| crystal | system | method | remark | result |
|---|---|---|---|---|
| 6-atom W cluster on bare CoSi2(111), ending in a Si-Co-Si trilayer | lowest-lying isomer found, unreacted with the support | RPBE | the same calculation in r2SCAN+rVV10 missed its lab check; rests on an intact structure that is metastable against reacting with the surface | energy gain per atom on clustering of isolated adatoms (positive if clustering is favourable) -0.60 eV; detachment energy of one atom to an isolated adatom -0.76 eV; E_form per atom (vs. bulk metal) 1.39 eV; average energy per atom needed to remove all atoms of the cluster from the surface to vacuum as free atoms 6.26 eV; energy to split into supported clusters of 3 and 3 atoms 0.76 eV |
| a 4-atom Co cluster on bare TiN(100) | lowest form found, unreacted with the surface | RPBE | the same calculation in r2SCAN+rVV10 missed its lab check | energy gain per atom on clustering of isolated adatoms (positive if clustering is favourable) 0.98 eV; detachment energy of one atom to an isolated adatom 1.59 eV; E_form per atom (vs. bulk metal) 1.51 eV; average energy per atom needed to remove all atoms of the cluster from the surface to vacuum as free atoms 2.84 eV; energy to split into supported clusters of 2 and 2 atoms 1.38 eV |
| a 2-atom Ir cluster on bare GaN(10-10) | lowest form found, unreacted with the surface | rev-vdW-DF2 | the same calculation in r2SCAN+rVV10 missed its lab check | energy gain per atom on clustering of isolated adatoms (positive if clustering is favourable) 1.09 eV; detachment energy of one atom to an isolated adatom 2.17 eV; E_form per atom (vs. bulk metal) 2.66 eV; average energy per atom needed to remove all atoms of the cluster from the surface to vacuum as free atoms 5.05 eV |
| Sb_5 cluster adsorbed on Mo(110) | lowest-lying isomer found, unreacted with the support | RPBE | the same calculation in r2SCAN+rVV10 missed its lab check; a much lower form may have been missed; a larger cell may hold a lower, longer shape | energy gain per atom on clustering of isolated adatoms (positive if clustering is favourable) -0.20 eV; detachment energy of one atom to an isolated adatom -0.08 eV; average energy per atom needed to remove all atoms of the cluster from the surface to vacuum as free atoms 3.93 eV; energy to split into supported clusters of 3 and 2 atoms -0.32 eV |